First-principles data

Compound	Symmetry	Case	Method	Remark	Result
OsTaP	Pnma, no. 62	-	r2SCAN, harmonic	-	minimum optical phonon frequency at q = 0 (r2SCAN, imaginary given as negative) 59 1/cm; highest optical phonon frequency at the Gamma point calculated with r2SCAN without LO/TO splitting 447 1/cm; lowest r2SCAN vibrational frequency among modes that double the unit cell (negative for an imaginary mode) 32 1/cm; max. imag. phonon freq. (r2SCAN, listed as negative, 0 if none) 0 1/cm; r²SCAN maximum phonon frequency ω_max 447 1/cm; average phonon frequency ⟨ω⟩ calculated with r2SCAN 209 1/cm
GaInSe2	R3m, no. 160	-	r2SCAN+rVV10	-	magnetic moment 0.00 μ_B/atom
GeSi2O6	P3_2, no. 145	-	r²SCAN	without LO-TO splitting	maximum zone-center phonon frequency (no LO-TO splitting) 1154 1/cm
Cu7LaO12	Im-3, no. 204	-	r2SCAN+U with the gap of HSE06, with independent particles	-	thin-film extinction coefficient (k) at λ = 193 nm 1.23; refractive index n of the film at 193 nm 0.64
SnGeTeSe	R3m, no. 160	-	r²SCAN	-	theoretical density 5.49 g/cm³; E_coh per atom 3.23 eV/atom
W4Gd2O15	P2_1/c, no. 14	-	HSE06, on the structure from r2SCAN	-	clamped-ion dielectric permittivity ε(∞) 3.17
V3NbO10	P-4m2, no. 115	-	TASK	-	theoretical TASK lowest direct band gap minus fundamental band gap 0.00 eV
K3LiGeO4	P21/c	-	r²SCAN	-	modulus of rigidity 19 GPa; Young's modulus E 49 GPa
ZnIn2Se3	R3m	-	r²SCAN	-	theoretical density 5.22 g/cm³; formation energy ΔE_cp relative to the most competing phases 74 meV per atom; E_coh per atom 2.97 eV/atom
Ga2CoMg	I4/mmm, no. 139	-	r²SCAN	-	magnetic moment 0.00 μ_B/atom
PbGeTeSe	R3m	-	r2SCAN+rVV10	-	mean atomic volume 28.3 Å³ per atom
Ag2Te17	C2, no. 5	-	r2SCAN+rVV10	-	theoretical density 6.36 g/cm³; formation energy ΔE_cp relative to the most competing phases 11 meV per atom; E_coh per atom 2.58 eV/atom
Pd6SiSe2	P-62m, no. 189	-	PBEsol	-	magnetic moment 0.00 μ_B/atom
Zr3YS6	C2/m, no. 12	-	r2SCAN+rVV10, from the Fermi surface	-	directionally averaged Drude plasma energy 3.99 eV
PaH	Fm-3m, no. 225	-	PBEsol	-	enthalpy of formation -0.11 eV/atom
Cd2YNaTe4	P-3m1, no. 164	bands: hse06, direction: fastest, kelvin: 300, field: 100, length: 50	ensemble Monte Carlo (on r2SCAN's valleys corrected by HSE06)	-	electron peak velocity v_peak 0.63 10⁷ cm/s; electric field to reach 90% of the maximum electron drift velocity 88 kV/cm; v_drift (electrons, F = 100 kV/cm) 0.61 10⁷ cm/s; average electron energy at 100 kV/cm 0.153 eV; electron v_avg from x = 0 to 50 nm under an applied field of 100 kV/cm 0.62 10⁷ cm/s; electron drift mobility in the field direction from Monte Carlo simulation 76 cm² V⁻¹ s⁻¹